BaCd2 [P6/mmm] / DFT-r2SCAN (remark: doubtful: it relaxed to a cell whose proportions differ from the given one's by over 8%) / electronic density of states near the Fermi level (within about 0.2 eV): 0.860 states/eV per atom / Fermi-surface average of vF: 4.560 10⁵ m/s
tetragonal VMnAl2 [P4/mmm, No. 123] / DFT-PBEsol / electronic density of states near the Fermi level (within about 0.2 eV): 0.721 states/eV per atom / spin polarisation in the vicinity of the Fermi level: 1.03 % / isotropic shear modulus μ (Hill approximation): 67.88 GPa / Young's modulus (Voigt–Reuss–Hill average): 175.4 GPa / C11: 303.8 GPa / C12: 37.44 GPa
hexagonal HgTe [P63/mmc, No. 194], at 4 GPa / DFT-PBEsol (remark: doubtful) / electronic density of states near the Fermi level (within about 0.2 eV): 0.381 states/eV per atom
monoclinic TiVN2 [C2/m, No. 12], [001] axis strained uniaxially by -0.75% / DFT-r2SCAN / electronic density of states near the Fermi level (within about 0.2 eV): 0.326 states/eV per atom / energy difference ΔE with respect to the unstrained lattice: 0.761 meV atom⁻¹ / uniaxial stress σ (positive in tension): -3.162 GPa